ZnInGaO4 (zinc indium gallium oxide) [R3m], Be substitutional on Ga, ordered structure, charge state +1, phonon-carrier scattering neglected, defect concentration 1×10²⁰ cm⁻³, directionally averaged by HSE06 (partly with r²SCAN force constants) + T-matrix and Boltzmann transport (remark: the same calculation in r2SCAN missed its lab check on dopants that give free carriers; the defect's scattering is probably a little low; the real, disordered material conducts heat much less well) => κL (300 K, defect IFC perturbation only) 18.3 W m⁻¹ K⁻¹
t-Hf0.25Zr0.75O2:Ca (P42/nmc) with 6.25% Ca on the cation sublattice and 3.12% charge-compensating V_O on the O sublattice, σ = 0, single SQS configuration, Zr23Hf7Ca2O62 by r2SCAN (remark: the same calculation in r2SCAN+rVV10 missed its lab check; the tetragonal cell is distorted, and is tetragonal only on average) => average low-frequency dielectric constant at constant strain 34.0, lowest principal static κ at fixed strain 27.1, middle principal static relative permittivity at fixed strain 30.9, highest principal static relative permittivity at constant strain 44.0
clean Ru(0001), band of the antisymmetric C-H stretch of CH2 bonded to C and three Ru (one mode per cell) at the reacting site before the step ZnEt* → Zn* + Et* (earlier: ZnEt2 dissociates at its bond to Et), lateral cell size 1.0 nm² by rev-vdW-DF2 (remark: such values missed their lab check in r2SCAN+rVV10) => harmonic normal-mode frequency 2323 1/cm
wurtzite AlN [P63mc], Be on Al's site next to C on N's site, charge 0, atom: C with 3 Al at 1.93 Å, part of the defect by r2SCAN => ground-state Bader charge of C -1.81 e
polar orthorhombic (Pca21) HfO2 with Sr on 6.25% of the cation sites and compensating vacancies on 3.12% of the O sites, (111) film at -2% biaxial strain, one quasi-random Hf30Sr2O62 cell, uniform polarization reversal with oxygen crossing the cation planes, through Pbcm by r²SCAN+rVV10 => mean anion shift relative to the cation sublattice 0.653 Å, path-averaged dynamical charge of the anion -2.03 e
bare Ni(111), surface Ni atom (bonded to H and 9 Ni; level with the adsorbate-free surface's top heavy atom; one of 4 alike) beside the adsorbed product of the step H2 → H* + H* (H2 dissociates at a bond to H), coverage 1.20 per nm² by PBEsol ΔSCF on r²SCAN+rVV10 geometries (remark: its calibration, in a metal, may not carry over; the product may have lower forms; about the mean of a spin-split line) => Ni 2p3/2 core-level binding energy relative to EF (calibrated against one experimental peak) 851.89 eV
reaction Rh(Me-amd)(CO)2* → Rh(CO)2* + Me-amd* on Rh(111) precovered with 7.6 CO per nm², 1.57 nm² cell, Me-amd: N,N'-dimethylacetamidinate by rev-vdW-DF2 (remark: this method missed its lab check on clean surfaces' barriers) => reaction barrier measured from the adsorbed reactant 0.42 eV
BaF2 (111) surface, reaction Ba* + F* + SiH4(g) → BaH* + SiH3F(g) at a top Ba atom (originally bonded to 7 F), lateral cell area of 1.48 nm² by HSE06-D3(BJ)//r²SCAN+rVV10 (remark: not checked against measurements) => ligand uptake energy (negative = exothermic) 1.29 eV